Simulation summary

Formula & Space group & Case & Method & Remark & Result & measured \\
\hline
wurtzite OZn & - & neutral O vacancy, 36-atom cell & DFT (PBE) & - & calculated widest gap near the Fermi level 1.582 eV; calculated gap between filled and empty levels 1.582 eV & undoped OZn (wurtzite, P63mc): band gap = 3.44 eV (low temperature) \\
K2Zn2O3 (potassium zinc oxide) & P21/c, No. 14 & - & DFT (PBEsol) & - & density 4.120 g/cm³; mean distance to the nearest neighbour 2.135 Å; lattice constant a 5.855 Å; lattice constant b 6.153 Å; lattice constant c 6.333 Å; β of the conventional cell 114.8 ° & - \\
GeN4O2Si2Ti & P1, No. 1 & - & DFT (PBEsol) & - & formation energy -1.49 eV/atom & - \\
PtCu3 & C2/m & (010) surface, 4.1 Å film & DFT (PBEsol) & doubtful & density of states within about 0.2 eV of the Fermi level 0.508 states/eV per atom & - \\
Ge2Sc2Te5 & P-3m1, No. 164 & Hf-on-Sc substitution, 1 in 8 & DFT (PBE) & doubtful & net spin moment of the cell 0.325 μB; largest spin moment on one atom 0.134 μB & - \\
CdZn2O3 (cadmium zinc oxide) & Cm, No. 8 & - & DFT (PBE) & - & volume 13.7 Å³/atom & - \\
ordered InP0.2As0.4Sb0.4 (11-20) surface & R3m, No. 160 & 6.7 Å film & DFT-LDA & doubtful: it includes the strain energy of another functional's geometry & surface energy 0.59 J/m2 & - \\
HfTiV2O8 & Pm & Cl substituting for O (site 6 of 8), 12.5% Cl & DFT (PBE) & - & density of states within about 0.4 eV of the Fermi level 0.236 states/eV per atom; spin polarisation near the Fermi level 98.18 %; net spin moment of the cell 3 μB; largest spin moment on one atom 1.590 μB & - \\
thortveitite-type O7Si2Y2 & - & neutral Si vacancy, 33-atom cell & DFT (PBEsol) & - & mean outward shift of the defect site's first shell of neighbours -0.261 Å; largest shift of a host atom 1.616 Å & - \\
α-quartz O2Si (0001) surface & - & 9.1 Å film & r²SCAN+D3(BJ) & - & electron affinity 4.39 eV & O2Si (phase not stated): electron affinity = 0.9 eV \\
ordered Hf0.5Zr0.5NCl & - & In-on-Zr substitution in a sheet, 1 in 4 & DFT (PBEsol) & doubtful & electron affinity 6.35 eV & - \\
ClF3Rb4 & Pm-3m, No. 221 & - & DFT (PBEsol) & - & volume 26.3 Å³/atom & - \\
Ti2CrN3 (titanium chromium nitride) & P-3m1, No. 164 & - & DFT (PBEsol) & - & volume 9.0 Å³/atom & - \\
RbCl (rubidium chloride) & R-3m, No. 166 & Ba-on-Rb substitution, under +1% of biaxial strain in the (111) plane, 25% Ba & DFT-LDA & - & calculated widest gap near the Fermi level 4.659 eV; calculated gap between filled and empty levels 0.000 eV & undoped RbCl (rocksalt, Fm-3m): band gap = 8.2 eV (80 K, direct, Γ15(3/2)-Γ1 interband threshold, optical absorption) \\
TiPdSi2 (titanium palladium silicide) & P21/m, No. 11 & Sn-on-Si substitution (9-fold site), 25% Sn & DFT (PBE) & - & lattice constant a 4.963 Å; lattice constant b 3.693 Å; lattice constant c 7.297 Å; mean distance from the doped site to its 9 nearest neighbours 2.904 Å; change in volume per atom 8.122 % & - \\
PtSeTe & P3m1 & (11-20) surface, 5.9 Å film & DFT (PBE) & doubtful & density of states within about 0.2 eV of the Fermi level 0.390 states/eV per atom & - \\
ordered Sn0.5Ge0.5O2 (100) surface & P-421m, No. 113 & 9.2 Å film & DFT (PBEsol) & - & electron affinity 6.31 eV & - \\
SrPd2As2 & I4/mmm & (100) surface, 6.7 Å film & PET-MAD-S 1.6 (machine-learned potential) & - & surface energy 0.86 J/m2 & - \\
MgZn2Se3 (magnesium zinc selenide) & P3m1, No. 156 & - & DFT-LDA & doubtful: it includes the strain energy of another functional's geometry & formation energy -0.82 eV/atom & - \\
HfZr2N3 (hafnium zirconium nitride) & Immm, No. 71 & (001) slab, 9.6 Å film & DFT (PBEsol) & - & mean distance to the nearest neighbour 2.190 Å; distance between the film's outermost nuclei 7.817 Å; shortest distance between two atoms 2.145 Å & - \\
SrInAl2As & P3m1 & Sb substituting for As, 1 in 6 & rev-vdW-DF2 & - & density of states within about 0.4 eV of the Fermi level 0.372 states/eV per atom & - \\
Cd4Hg2Mg3S12Zn3 & P31m, No. 157 & - & PET-MAD-S 1.6 (machine-learned potential) & - & shear modulus (Hill average) 19.13 GPa; Young's modulus (Hill average) 51.96 GPa; highest zone-centre vibration of the computed cell 374.7 cm⁻¹; energy of mixing from MgCd2ZnS4 and MgHg2ZnS4 in the P3m1 structure 0.215 meV/atom & - \\
Ta2O5 (tantalum oxide) & Pmmn, No. 59 & (010) slab, 19.7 Å film & DFT-LDA & - & electron affinity 4.98 eV & Ta2O5 (phase not stated): electron affinity = 3.3 eV \\
ordered InGa0.5Al0.5O3 & P-6m2, No. 187 & Pb-on-In substitution, 1 in 8 & HSE06 hybrid DFT & doubtful & net spin moment of the cell 0.500 μB; largest spin moment on one atom 0.167 μB & - \\